Al3BN4 (space group P3m1), at 6 GPa by LDA => relative volume variation -2.444 %
orthorhombic SnTiO3 (space group Amm2), under 2.5 GPa by GGA-PBEsol => relative volume variation -2.210 %
cubic Sb (space group Pm-3m), under 6 GPa by r²SCAN (remark: doubtful: the k-mesh, or the interpolation on it, may be too coarse) => relative volume variation -8.847 %
tetragonal TaVN2 (space group P4/mmm), under 10 GPa by GGA-PBEsol => relative volume variation -2.686 %
hexagonal Ni2Ge (space group P6_3/mmc), under 10 GPa by r²SCAN => relative volume variation -4.463 %
trigonal Sr2VSnS6 (space group P-3m1), under 1.5 GPa by GGA-PBEsol => relative volume variation -3.674 %
tetragonal FeMn2CSn (space group P4/mmm), under 2 GPa by GGA-PBE => relative volume variation -1.162 %
1T-HfSe2 (space group P-3m1), at 3 GPa by r2SCAN+D3(BJ) => relative volume variation -7.178 %
tetragonal HfZrCN (space group P4/mmm), under 1.5 GPa by GGA-PBEsol => relative volume variation -0.563 %
tetragonal AgInMo2O8 (space group I-4), under 20 GPa by GGA-PBE => relative volume variation -14.34 %
hexagonal AlB3N4 (space group P-6m2), under 4 GPa by PBE+D3(BJ) => relative volume variation -9.491 %
tetragonal Si5C3Ge2 (space group I-4m2), under 1.5 GPa by GGA-PBE => relative volume variation -1.125 %